DFT results

At the PET-OMAD-S (machine-learned potential) level, cubic Pd4Ru4Sb3As [P-43m] shows a transverse speed of sound in a polycrystal of 2.322 km/s and an elastic Debye temperature of 299.4 K.